First-principles data

## monoclinic F5Li2MoO [Cm, monoclinic], neutral antisite Mo on the Li sublattice (Mo_{Li}), cell size N_atoms = 27
DFT (r2SCAN) results
total spin moment ms of the cell: 8 μB

## hexagonal Ge2Pd6S [P-62m, hexagonal], Mn dopant on a Pd site (Mn_{Pd}) (4-fold site), x_Mn = 16.7%
DFT-LDA results
DOS near EF (about ±0.4 eV): 0.394 states/eV per atom
degree of spin polarisation around EF: -21.99 %
total spin moment ms of the cell: 1.742 μB
largest local magnetic moment (spin contribution): 2.012 μB

## trigonal HgO [P3_221, trigonal]
vdW-DF-C09 results
ΔHf: -0.6 eV/atom
lab value: formation enthalpy -89.54 kJ/mol (red hexagonal)

## tetragonal Ga2S2Te [I4_1md, tetragonal]
PBE0 results
theoretical largest gap near EF: 3.785 eV
theoretical gap between the highest occupied and lowest unoccupied levels: 3.785 eV

## rhombohedral Br3InTl [R3, rhombohedral], Cd dopant on an In site (Cd_{In}) (site 2 of 2), substituted fraction x = 1/6
hybrid DFT (HSE06) results
remark: doubtful
total spin moment ms of the cell: 0.500 μB
largest local magnetic moment (spin contribution): 0.183 μB

## tetragonal Co4Ni5 [I4/mmm, tetragonal], (100) surface plane, 3.7 Å thin film
DFT (PBEsol) results
electron work function: 4.6 eV

## Ti3Ir2Zn3 [P-62m]
DFT (PBEsol) results
remark: without LO-TO splitting
ω_max(Γ): 328 1/cm

## cubic Co4ScZn [F-43m, cubic], Al dopant on a Zn site (Al_{Zn}), substituted fraction x = 1/4
DFT (PBEsol) results
DOS near EF (about ±0.4 eV): 1.187 states/eV per atom
degree of spin polarisation around EF: -49.83 %
total spin moment ms of the cell: 15.35 μB
largest local magnetic moment (spin contribution): 1.080 μB